Relaxed structures from a DFT study of a regular O atom near the interface of Al2O3 on cation-terminated In0.5Ga0.5As(001)

They can include metastable forms and reference structures, such as a clean host or a free molecule. Learned potentials proposed many of the starting structures, and made any amorphous part.

A reaction's end (Al58As48Ga28H3In28O98, charge +1), relaxed in HSE06:
263
Lattice="11.849 0 0 0 11.7451 0 0.4268 0.5867 31.418" pbc="T T T"
In 6.505 5.641 0.025
In 0.498 0.098 0.077
Ga 9.085 3.134 0.085
O 7.888 10.594 0.134
Ga 2.672 3.303 0.242
In 11.416 6.611 0.281
In 6.148 0.046 0.47
Ga 2.926 9.152 0.842
Ga 8.974 9.27 0.855
As 4.403 4.724 1.528
As 7.658 1.803 1.663
As 10.268 4.7 1.659
As 1.696 1.663 1.835
As 1.551 7.462 1.828
As 7.537 7.457 1.758
As 10.569 10.765 1.888
As 4.442 10.607 2.01
In 0.06 3.212 3.122
In 5.946 3.258 3.086
Ga 9.04 0.36 3.225
Ga 3.116 6.074 3.187
Ga 8.902 6.063 3.246
In 6.015 8.952 3.297
In 0.102 9.107 3.324
Ga 3.028 0.335 3.397
As 1.701 4.625 4.636
As 7.654 10.531 4.63
As 4.486 1.788 4.722
As 10.334 1.829 4.72
As 7.539 4.619 4.702
As 4.356 7.575 4.74
As 10.321 7.562 4.68
As 1.703 10.539 4.801
In 6.058 0.235 6.134
In 0.115 6.115 6.119
Ga 8.98 9.064 6.133
In 11.909 0.301 6.166
Ga 3.058 3.208 6.157
Ga 8.944 3.216 6.189
In 5.999 6.124 6.175
Ga 3.05 9.067 6.231
As 1.689 1.742 7.634
As 4.41 4.661 7.648
As 10.351 4.675 7.625
As 1.666 7.588 7.649
As 7.604 7.616 7.624
As 4.453 10.54 7.643
As 10.331 10.536 7.62
As 7.609 1.714 7.652
Ga 8.977 0.244 9.103
Ga 3.059 0.259 9.078
In 6.009 3.191 9.103
In 11.933 3.199 9.102
Ga 3.051 6.131 9.091
Ga 8.989 6.149 9.073
In 6.023 9.068 9.121
In 11.911 9.068 9.093
As 1.666 10.542 10.548
As 4.421 1.711 10.567
As 10.354 1.706 10.576
As 1.673 4.695 10.562
As 7.613 4.692 10.55
As 4.428 7.573 10.577
As 10.349 7.581 10.587
As 7.623 10.523 10.6
In 6.043 0.277 12.043
Ga 3.042 3.208 11.97
Ga 8.988 3.219 11.985
Ga 3.018 9.042 11.972
Ga 8.973 9.025 12.047
In 11.939 0.239 12.063
In 6.043 6.137 12.07
In 11.968 6.152 12.076
As 4.373 10.51 13.408
As 1.646 1.826 13.468
As 7.638 1.797 13.482
As 4.428 4.614 13.474
As 10.375 4.64 13.505
As 10.361 10.45 13.524
As 1.712 7.626 13.572
As 7.621 7.593 13.598
Ga 3.068 0.331 14.767
Ga 3.047 6.031 14.93
In 5.974 9.168 14.94
Ga 9.002 12.012 14.858
In 5.983 3.175 15.001
Ga 9.026 6.046 15.004
In 11.926 3.226 15.07
In 11.886 8.969 15.089
As 1.551 10.804 16.261
As 7.456 10.793 16.311
As 4.494 1.514 16.371
As 4.673 7.338 16.352
As 10.372 1.581 16.459
As 7.745 4.465 16.485
As 1.682 4.74 16.511
As 10.35 7.457 16.638
H 2.638 10.035 16.944
Ga 8.771 9.153 17.483
Ga 3.025 2.971 17.613
In 6.663 6.365 17.802
Ga 8.908 2.793 17.995
In 0.355 0.581 18.052
O 1.539 7.86 18.221
Ga 3.383 7.914 18.232
In 6.098 0.406 18.283
In 0.25 6.196 18.314
O 7.431 8.173 18.402
O 1.611 2.159 18.599
O 7.848 1.513 18.934
O 4.251 3.469 18.945
H 9.686 3.68 19.013
O 3.095 9.675 19.11
O 8.806 10.198 19.093
O 3.557 6.39 19.498
Al 1.382 9.005 19.544
O 4.338 0.706 19.599
O 5.835 10.309 19.688
O 0.78 4.668 19.751
Al 4.614 4.95 19.782
O 6.138 5.859 19.793
Al 7.305 9.321 19.767
O 11.553 9.367 19.814
O 11.68 11.794 19.976
Al 1.169 2.99 20.086
Al 10.225 10.671 20.133
Al 4.126 10.763 20.139
O 11.681 6.938 20.441
Al 4.376 2.299 20.568
Al 8.023 1.515 20.749
O 11.48 2.542 20.82
O 6.277 2.307 20.88
O 2.167 8.315 20.985
O 9.586 0.517 21.115
O 2.609 2.935 21.106
Al 3.121 6.903 21.127
Al 0.453 5.539 21.236
O 7.237 8.233 21.195
Al 11.021 8.358 21.328
O 4.703 4.129 21.352
Al 6.252 6.743 21.376
O 9.609 9.537 21.367
O 8.595 3.131 21.503
Al 11.437 0.886 21.658
O 3.199 10.638 21.764
Al 6.793 3.725 21.922
O 2.146 5.663 21.924
O 7.354 12 21.923
Al 10.322 3.313 21.958
O 4.61 6.972 22.011
O 4.334 1.233 22.157
O 10.981 4.933 22.25
O 1.268 0.947 22.39
Al 3.093 4.11 22.436
O 6.961 5.466 22.373
O 9.926 7.421 22.486
Al 8.532 8.576 22.498
O 0.322 9.08 22.526
Al 2.133 9.294 22.476
Al 5.998 1.134 22.634
Al 8.994 11.545 22.813
Al 2.899 12.141 22.788
O 10.874 11.462 23.022
O 11.04 2.327 23.243
O 6.546 2.732 23.36
Al 10.294 6.063 23.513
O 1.633 3.778 23.608
O 2.885 8.099 23.599
O 8.578 9.997 23.645
O 4.179 4.781 23.713
Al 1.079 2.081 23.797
O 7.64 7.721 23.831
Al 11.803 10.244 23.822
Al 3.844 6.584 23.882
O 8.865 1.207 23.953
Al 7.274 6.032 24.075
O 1.798 10.332 24.053
O 2.829 1.292 24.347
O 8.962 5.209 24.254
O 6.197 0.497 24.384
O 11.779 6.379 24.445
Al 7.36 1.809 24.608
Al 1.204 5.131 24.742
O 5.342 6.862 24.736
Al 10.336 1.707 24.919
Al 2.414 8.98 25.076
Al 8.209 8.972 25.092
O 12.118 1.48 25.235
Al 5.07 4.604 25.245
O 6.816 4.794 25.247
O 11.037 9.577 25.245
O 2.648 5.977 25.254
O 6.392 9.578 25.395
O 9.503 7.583 25.553
Al 8.563 4.168 25.724
Al 11.421 7.789 25.714
O 10.27 3.389 25.787
Al 3.715 1.453 25.887
Al 5.433 8.199 25.912
Al 6.114 11.254 25.866
O 4.655 3.007 25.968
O 7.866 2.546 26.063
O 1.266 8.329 26.203
O 3.747 8.771 26.181
O 9.772 0.525 26.28
O 1.067 4.322 26.313
O 4.604 11.811 26.544
O 8.622 9.724 26.687
Al 10.308 10.531 26.708
Al 0.761 1.067 26.843
O 4.552 5.352 26.88
Al 2.646 5.118 27.03
O 2.418 1.492 27.122
Al 11.449 3.685 27.1
O 11.161 6.582 27.057
Al 9.397 6.673 27.06
O 6.608 7.486 27.078
O 12.113 11.196 27.061
O 6.975 12.08 27.214
O 8.734 5.071 27.261
Al 8.486 1.311 27.384
Al 2.624 8.11 27.578
Al 4.874 3.668 27.741
O 11.573 2.085 27.872
O 1.944 6.471 27.979
Al 7.659 8.86 28.029
Al 5.625 6.341 28.108
O 3.127 3.819 28.206
O 10.848 9.469 28.21
O 4.198 7.574 28.36
O 6.078 9.712 28.426
Al 5.443 12.124 28.367
O 4.931 2.103 28.478
O 8.774 2.695 28.533
O 6.273 4.63 28.466
Al 12.134 6.222 28.454
O 8.886 7.489 28.467
Al 0.395 10.422 28.609
Al 8.013 4.243 28.727
O 11.781 4.509 28.69
O 1.99 9.54 28.665
Al 3.102 1.959 28.761
O 9.267 12.085 28.834
O 3.739 11.909 29.143
Al 10.624 1.394 29.243
Al 5.213 8.566 29.408
Al 10.013 8.493 29.459
O 8.465 9.532 29.503
O 6.183 7.11 29.742
O 11.466 7.205 29.683
O 11.793 11.768 29.724
Al 3.051 10.478 29.75
Al 8.101 11.183 29.792
O 6.539 12.035 29.842
O 1.734 2.131 29.913
Al 0.653 3.537 30.026
O 8.312 4.761 30.446
O 10.899 2.684 30.559
O 4.191 9.369 30.564
H 4.141 3.242 30.687
O 1.504 4.64 31.076
O 10.447 8.797 31.187
O 2.164 10.774 31.235

A reaction's end (Al58As48Ga28H3In28O98, charge +1), relaxed in HSE06:
263
Lattice="11.849 0 0 0 11.7451 0 0.4268 0.5867 31.418" pbc="T T T"
In 6.507 5.635 0.028
In 0.49 0.106 0.071
Ga 9.084 3.137 0.088
O 7.875 10.589 0.135
Ga 2.665 3.305 0.239
In 11.427 6.599 0.28
In 6.145 0.048 0.475
Ga 2.914 9.158 0.838
Ga 8.97 9.265 0.844
As 4.404 4.714 1.526
As 7.661 1.799 1.665
As 10.269 4.695 1.66
As 1.697 1.657 1.831
As 7.54 7.449 1.754
As 1.555 7.457 1.825
As 10.566 10.759 1.88
As 4.439 10.601 2.009
In 0.058 3.199 3.119
In 5.944 3.247 3.085
Ga 9.04 0.347 3.22
Ga 3.119 6.064 3.182
Ga 8.9 6.053 3.244
In 6.011 8.939 3.29
In 0.096 9.097 3.315
Ga 3.025 0.323 3.394
As 1.707 4.607 4.626
As 7.656 10.511 4.621
As 4.488 1.769 4.718
As 10.337 1.81 4.717
As 7.541 4.603 4.699
As 10.325 7.545 4.675
As 4.359 7.558 4.736
As 1.702 10.518 4.795
In 6.06 0.211 6.124
In 0.12 6.091 6.106
Ga 8.98 9.042 6.126
In 11.909 0.278 6.161
Ga 3.058 3.186 6.15
Ga 8.944 3.194 6.183
In 5.997 6.103 6.171
Ga 3.048 9.043 6.225
As 1.692 1.717 7.627
As 7.614 1.684 7.643
As 4.411 4.631 7.642
As 10.36 4.648 7.612
As 1.673 7.55 7.644
As 7.607 7.59 7.617
As 4.454 10.515 7.631
As 10.334 10.507 7.613
Ga 3.062 0.231 9.067
Ga 8.98 0.211 9.095
In 6.012 3.158 9.092
In 11.932 3.166 9.094
Ga 3.05 6.087 9.094
Ga 8.997 6.118 9.057
In 6.017 9.037 9.109
In 11.911 9.026 9.078
As 7.638 4.643 10.529
As 1.677 10.494 10.52
As 4.425 1.681 10.56
As 10.361 1.666 10.571
As 1.671 4.644 10.571
As 4.437 7.526 10.567
As 10.348 7.546 10.579
As 7.617 10.492 10.584
In 6.049 0.252 12.035
Ga 3.041 3.153 11.983
Ga 8.994 3.173 11.988
In 6.08 6.095 12.037
Ga 3.023 8.998 11.95
Ga 8.961 8.99 12.029
In 11.952 11.927 12.034
In 11.95 6.101 12.07
As 4.464 4.583 13.44
As 4.404 10.447 13.374
As 1.682 1.702 13.474
As 7.637 1.76 13.495
As 10.364 4.593 13.522
As 1.68 7.607 13.542
As 10.331 10.439 13.491
As 7.645 7.538 13.587
Ga 3.131 6.082 14.841
Ga 3.07 11.909 14.801
In 5.977 9.081 14.915
Ga 8.995 11.975 14.881
In 5.976 3.135 15.005
In 11.914 3.097 15.005
Ga 9.01 5.998 15.038
In 11.811 8.948 15.046
As 4.547 1.378 16.349
As 1.897 4.512 16.288
As 1.577 10.623 16.31
As 7.489 10.688 16.316
As 4.493 7.482 16.398
As 10.351 1.565 16.486
As 7.629 4.517 16.526
As 10.402 7.359 16.651
Ga 2.829 8.873 17.465
Ga 8.806 9.065 17.533
Ga 3.134 2.816 17.645
In 6.456 6.435 17.822
In 0.579 5.927 17.945
In 0.353 0.514 18.05
Ga 8.878 2.838 18.001
O 1.462 7.859 18.242
In 6.184 0.368 18.286
O 7.427 8.14 18.447
H 3.054 10.96 18.445
O 1.617 2.142 18.582
O 7.876 1.518 18.947
O 3.258 10.144 18.924
O 4.354 3.349 18.951
H 9.688 3.722 18.993
O 8.788 10.17 19.119
O 3.422 6.061 19.509
O 4.417 0.731 19.611
O 0.706 4.721 19.716
Al 4.602 4.855 19.796
O 6.105 5.828 19.805
Al 0.904 8.379 19.788
Al 7.326 9.294 19.811
O 5.912 10.333 19.792
O 11.303 9.299 19.882
Al 1.177 3.028 20.048
O 11.675 11.75 19.982
Al 10.162 10.71 20.165
Al 4.277 10.854 20.289
Al 4.427 2.283 20.59
O 11.864 7.113 20.684
Al 8.042 1.522 20.774
O 11.509 2.554 20.803
O 2.332 8.406 20.84
O 6.314 2.256 20.917
Al 3.157 6.865 20.987
O 9.606 0.557 21.115
O 2.619 2.989 21.069
O 7.223 8.211 21.237
Al 0.491 5.559 21.251
O 4.774 4.053 21.385
Al 6.231 6.716 21.369
O 8.603 3.149 21.502
Al 10.89 8.466 21.498
O 9.493 9.683 21.514
Al 11.462 0.894 21.644
O 3.294 10.637 21.813
Al 10.331 3.327 21.934
Al 6.762 3.723 21.934
O 7.381 11.976 21.941
O 2.16 5.704 21.953
O 4.592 6.975 21.981
O 4.347 1.203 22.168
O 10.962 4.975 22.203
O 1.297 0.952 22.388
Al 3.097 4.127 22.428
O 6.957 5.469 22.386
Al 2.19 9.298 22.409
O 9.843 7.465 22.531
O 0.366 9.145 22.509
Al 6.026 1.13 22.64
Al 8.424 8.617 22.586
Al 9.013 11.498 22.813
Al 2.91 12.12 22.85
O 10.899 11.48 23.024
O 11.056 2.353 23.228
O 6.566 2.727 23.375
Al 10.286 6.072 23.504
O 1.626 3.798 23.588
O 2.881 8.123 23.574
O 4.179 4.792 23.694
O 8.535 10.015 23.745
Al 1.084 2.101 23.786
Al 3.824 6.594 23.815
Al 11.871 10.306 23.838
O 8.886 1.194 23.944
O 7.588 7.73 23.905
O 1.862 10.386 24.029
Al 7.278 6.025 24.08
O 8.964 5.222 24.257
O 6.209 0.494 24.392
O 2.836 1.335 24.36
O 11.772 6.399 24.423
Al 7.386 1.796 24.608
Al 1.204 5.149 24.727
O 5.296 6.84 24.742
Al 10.343 1.714 24.906
Al 2.435 9.002 25.052
O 12.124 1.478 25.22
Al 5.056 4.681 25.246
O 2.649 5.987 25.236
Al 8.187 8.977 25.162
O 11.063 9.604 25.228
O 6.815 4.809 25.264
O 6.374 9.586 25.439
O 9.509 7.611 25.568
Al 8.564 4.172 25.725
Al 11.428 7.815 25.706
O 10.275 3.397 25.774
Al 3.719 1.502 25.899
Al 5.425 8.187 25.913
Al 6.105 11.268 25.879
O 4.641 3.064 25.969
O 7.876 2.548 26.061
O 1.277 8.353 26.175
O 3.751 8.79 26.172
O 9.778 0.535 26.281
O 1.063 4.341 26.301
O 4.603 11.852 26.552
O 8.631 9.737 26.729
Al 10.318 10.544 26.708
Al 0.762 1.086 26.838
O 4.546 5.392 26.899
Al 2.644 5.14 27.02
O 11.176 6.6 27.047
O 2.415 1.521 27.127
Al 11.448 3.702 27.092
Al 9.411 6.684 27.065
O 6.617 7.493 27.079
O 12.12 11.213 27.057
O 6.973 12.095 27.223
O 8.753 5.077 27.261
Al 8.491 1.315 27.384
Al 2.632 8.138 27.565
Al 4.87 3.702 27.736
O 11.571 2.102 27.864
O 1.95 6.499 27.964
Al 5.629 6.359 28.117
Al 7.673 8.86 28.061
O 3.12 3.847 28.206
O 10.867 9.474 28.207
Al 12.146 6.238 28.445
O 4.207 7.608 28.355
Al 5.444 12.167 28.373
O 4.928 2.138 28.476
O 8.791 2.704 28.531
O 6.283 4.647 28.46
O 8.9 7.489 28.48
O 6.112 9.719 28.47
Al 0.403 10.442 28.607
Al 8.02 4.251 28.724
O 11.787 4.526 28.682
O 2.001 9.565 28.654
Al 3.099 1.99 28.765
O 9.262 12.091 28.836
Al 10.612 1.415 29.233
O 3.745 11.937 29.15
Al 5.217 8.578 29.423
Al 10.035 8.499 29.464
O 8.493 9.535 29.524
O 11.482 7.212 29.682
Al 3.058 10.5 29.748
O 11.79 11.788 29.715
O 6.178 7.114 29.752
Al 8.093 11.185 29.789
O 6.541 12.062 29.845
O 1.729 2.15 29.914
Al 0.649 3.553 30.023
O 8.312 4.762 30.446
O 10.896 2.699 30.555
O 4.189 9.385 30.567
H 4.131 3.248 30.679
O 1.498 4.654 31.079
O 10.463 8.793 31.195
O 2.158 10.783 31.228
